Q: What does DFT (LDA) give for rhombohedral Sc2MnMoO6 (scandium manganese molybdenum oxide) in R3?
A: The calculated band gap is 0.00 eV.

Q: What does MS2 give for rhombohedral CdCl6Si in R-3?
A: The calculated band gap is 2.89 eV.

Q: What does CAM-B3LYP give for triclinic Mg2O3Se2Zn3 in P1?
A: The calculated band gap is 4.92 eV.

Q: What does DFT-HSE06 give for tetragonal barium iron molybdate in P4/mmm (remark: doubtful)?
A: The calculated band gap is 0.00 eV.